DFT-r2SCAN gives a Ga_{Al} center in delafossite AgAlO₂ in R3̄m, no. 166 (1 in 7) a unit-cell parameter a of 2.895 angstrom, a cell length c of 18.43 angstrom, an average of the 6 shortest interatomic distances from the doping site of 1.982 angstrom and a relative variation of the volume per atom of 1.240 %. MS-PBEl predicts that the (100) surface of SrPt2CuGa in I-4m2 (4.2 Å film) has a DOS near EF (about ±0.2 eV) of 0.423 states/eV per atom. r²SCAN+D4 gives a (100) slab of CaAl₄ in I4/mmm, no. 139 (10.7 Å film) an E_vac − EF of 3.89 eV. HSE12 gives a V_{O}× center in N-phase NaNbO₃ (40-atom cell) (remark: doubtful) a net μ_spin per cell of 2 μB. vdW-DF-cx predicts that the (10-10) surface of Ti3IrCo2 in P-3m1 (3.7 Å film) has an E_vac − EF of 3.43 eV. DFT-PBEsol predicts that a (010) slab of MoSi₃C₄ in Cm, no. 8 (7.7 Å film) has a DOS near EF (about ±0.2 eV) of 0.338 states/eV per atom. DFT-PBEsol predicts that a (0001) slab of Ag₂ZrCl₆ in R3̄, no. 148 (11.7 Å film) has a surface energy per unit area of 0.02 J/m2. DFT-HSE06 predicts that a v_{S}× center in V₄C₂PS in P6̄m2, no. 187 (32-atom cell) has a DOS near EF (about ±0.4 eV) of 0.398 states/eV per atom. DFT-HSE06 gives a (001) slab of CsKO in C2/m, no. 12 (13.5 Å film) an electron affinity of 1.01 eV. DFT-HSE06 gives a Hᵢ× center in Tl₂HgSiTe₄ in I4̄2m, no. 121 (32-atom cell) a calculated widest gap in the density of states around EF of 0.377 eV, a calculated HOMO-LUMO gap of 0.377 eV, a net μ_spin per cell of 1 μB and a maximum atom-resolved spin moment of 0.199 μB. r²SCAN+rVV10 predicts that a Bi_{Te} center in a sheet of WSTe (1 in 12) has a net μ_spin per cell of 1 μB and a maximum atom-resolved spin moment of 0.179 μB. DFT-r2SCAN predicts that a (010) slab of PbSnSSe in Cm, no. 8 (6.3 Å film) has a calculated Eg (direct) of 1.244 eV. DFT (LDA) predicts that an As_{Ge} center (site 1 of 3) in ordered Zr₀.₅Ti₀.₅NiGe₂ in P4mm, no. 99 (1 in 16) (remark: doubtful: it includes the strain energy of another functional's geometry) has an energy of substitution of -0.30 eV. DFT-r2SCAN gives a (111) film of Rh3Ga (about 13 Å thick, with Al for the outermost Ga) a DOS near EF (about ±0.2 eV) of 1.124 states/eV per atom. HSEsol gives Rb₂NaAs in P6₃/mmc, no. 194 a calculated Eg (direct) of 0.565 eV and a harmonic mean of the directional hole effective masses of 0.861 m0. DFT-r2SCAN gives a V_{Co}× center in Rh₃Co in P6₃/mmc, no. 194 (24-atom cell) a DOS near EF (about ±0.4 eV) of 1.060 states/eV per atom, a spin polarization near the Fermi level of -15.21 %, a net μ_spin per cell of 21.01 μB and a maximum atom-resolved spin moment of 2.269 μB.